First-principles data

At the r2SCAN level, V6WO12 [R-3] shows an atomic volume of 10 A^3/atom.